DFT results

At the DFT-r2SCAN level, an isolated O impurity in hexagonal Sc2GaN in P63/mmc shows a N-site substitutional solution enthalpy of O of -5.91 eV, a solution energy of O on the N site at saturation of 0.60 eV and an O_N defect relaxation volume ΔV_rel of -1.0 Å^3.